Within r²SCAN, Sc3N in R-3c (on the lattice of Sc3O) is found to have an avg. NN distance r_NN of 2.240 Å and a N-site bond length averaged over the 6 nearest neighbours of 2.240 Å.